Simulation summary

Crystal, Space group, Functional, Incompressibility [GPa]
CaBi2, Cmcm, r²SCAN+rVV10, 42
monoclinic Nd(NO3)(SO4)·3H2O, P21/m, r²SCAN+rVV10, 41
tetragonal Al4Au3PtY2, P-4m2, DFT-r2SCAN, 117
monoclinic La2CaBaSe4, P2/m, r²SCAN+rVV10, 59
tetragonal PtMg2SrSi, I4mm, DFT-r2SCAN, 65
hexagonal InPdU, P-62m, DFT-r2SCAN, 92
YRhAl11, C2/m, DFT-r2SCAN, 99
hexagonal In3PtY3Si2, P-62m, DFT-r2SCAN, 90
Ca2Pt2In, C2/c, DFT-r2SCAN, 77
tetragonal GaPt2Hf2Sb, I-42d, DFT-r2SCAN, 153
rhombohedral In4CdAs4S, R3m, r²SCAN+rVV10, 60
tetragonal RuCr2Ta3, P4/mmm, DFT-r2SCAN, 239